Calculated properties

formula & space group & case & method & remark & result \\
\hline
Ti2AlC & P63/mmc & He migration by the interstitial mechanism & r2SCAN & not checked against measurements & diffusion barrier in the (001) plane without zero-point correction 0.45 eV; ZPE-corrected diffusion barrier in the (001) plane 0.45 eV \\
Cl transfer from adsorbed Al(CH3CH(CH2)CH3)3Cl to the Al-terminated RuAl(100) surface to leave adsorbed Al(CH3CH(CH2)CH3)3 & - & - & harmonic transition-state theory on r2SCAN+rVV10//rev-vdW-DF2 & the same calculation in rev-vdW-DF2 missed its lab check on barriers & common logarithm of the rate constant of the back reaction in s⁻¹ per site, at 300 °C and unit coverages 3.8 \\
AlN(10-10), with one OH on each top Al and one H on each top N & - & Si atom (bonded to 4 Cl, and to 2 O of the surface) of intact adsorbed SiCl4, coverage 1.08 per nm² & HSE06 ΔSCF on r2SCAN+rVV10 geometries & its lab check passed, but had no case like this; the surface is metastable, as it has a lower form; at best metastable, as a reacted form is lower & Si 2p3/2 binding energy (referenced to the vacuum level of the adsorbate-free surface, calibrated to one measured line) 108.15 eV \\
amorphous In-Ga oxide (In:Ga = 1:5) & - & O atom (bonded to 1 In and 2 Ga; 3.99 Å from the defect) at interstitial H (charge -1; as H on metal; nearest metals Ga at 1.5 Å, Ga at 2.6 Å, Ga at 2.7 Å, In at 2.8 Å and Ga at 3.1 Å) & r2SCAN & such values missed their lab check; a learned potential made the glass; usually not the lowest form at this charge; includes a lasting rearrangement of the glass; the sign means little, as η is near 1 & ¹⁷O quadrupolar coupling constant C_Q 2.90 MHz; asymmetry ηQ of the quadrupole coupling tensor 0.94 \\
one O2 molecule on free-standing monolayer h-BN with a 13-atom hole (the three rings about one B) whose 9 rim atoms each carry one H & - & in its physisorption well & r2SCAN+rVV10 & - & calculated HOMO–LUMO gap at the Γ point in a periodic sheet of 92 atoms 1.00 eV \\
dimer-reconstructed Si(100)-(2×1) surface with each dimer atom capped by one Cl & - & etch step Cl(g) → Cl (on its neighbour Si), with the surface's Si-Si parted (the first reaction of Cl• near the C-Si back bond of (*Si)2CCl2; once the site has reacted with 1 Cl2; C in place of the reacting Si atom), 1.18 nm² cell & HSE06-D3(BJ)//r2SCAN+rVV10 & not checked against measurements; includes the strain of a crowded layer; without the halogen atom's spin-orbit coupling & ΔE_ads before reaction (negative if bound) -0.29 eV \\
bare Ir(111) & - & band of the C-H stretch of CH3 bonded to N (the lower in wavenumber of 2 such; 2 modes per cell) at the reacting site after the step SiMe3* → SiMe2* + Me* (earlier: SiMe3(NMe2) dissociates at its bond to NMe2), 1.0 nm² cell & rev-vdW-DF2 & not checked against measurements; the product may have lower forms & out-of-plane IR intensity per cell 1.1 km/mol \\
amorphous phase of In-Ga-Zn-O with 1:4:1 cation stoichiometry & - & O atom (neighbours Ga at 1.85 Å (which has 4 O), Ga at 1.90 Å (5 O), In at 2.12 Å (6 O); 3.77 Å from the defect) at an O vacancy (charge +2; the missing O was bonded to 2 Ga and 1 Zn; nearest metals Zn at 2.0 Å, Ga at 2.4 Å, Ga at 3.0 Å, Zn at 3.5 Å and In at 3.6 Å) & HSE06 ΔSCF on r2SCAN geometries & not checked against measurements; a learned potential made the glass; without the cell's charged background, about 0.2 eV higher per unit of positive charge & O 1s core-level binding energy shift relative to the O average in the defect-free film -0.48 eV \\
α-cristobalite SiO2(101) surface with 4.9 single silanol groups per nm² & - & band of the Si-O stretch of O bonded to Mo and Si (mixed with the Mo-O stretch of O bonded to Mo and Si; one mode per cell) at the reacting site before the step O-MoOCl3* + H2S → O-MoOCl2(SH)* + HCl (earlier: MoOCl4 binds at O-H and loses Cl as HCl), 1.6 nm² cell & rev-vdW-DF2 & such values missed their lab check in r2SCAN+rVV10 & ω_harm 934 cm-1 \\
bare Rh(111) slab & - & N atom (bonded to 3 C and Al) of intact adsorbed AlH3(NMe3), coverage 1.01 per nm² & r2SCAN ΔSCF on r2SCAN+rVV10 geometries & not checked against measurements; partly dissociated, with a bond stretched by over 18% & initial-state part of the N 1s shift (relative to N bonded to 3 C and Al in gaseous AlH3(NMe3), after adding the adsorbate-free surface's work function) 2.48 eV \\
adsorbate-free Nb(110) surface & - & ordered monolayer of the thiol C4H10S (R-SH → RS* + ½ H2, R = butyl), 3.72 molecules per nm², 2 per cell & optB88-vdW on rev-vdW-DF2 geometries & not checked against measurements; noisy by about 0.05 eV & substrate work function before coating 4.71 eV \\
clean rutile TiO2(110) & - & ordered monolayer of the phosphonic acid C11H25O4P (R-PO(OH)2 → RPO3H* + H*, R = 11-hydroxyundecyl, H* on a surface anion), 3.49 molecules per nm², 2 per cell & optB88-vdW on rev-vdW-DF2 geometries & not checked against measurements; sensitive to the slab's thickness; protons moved, so the layer isn't quite the equation's product & grafting energy per molecule from the vapour onto the ungrafted surface (favourable when negative) -3.89 eV \\